crystal; symmetry; system; method; m*_DOS,h (HSE06) [mₑ]
ordered CdTe₀.₂S₀.₈; No. 82; carriers: holes; HSE06 with spin-orbit coupling where it matters, at 300 K; 0.97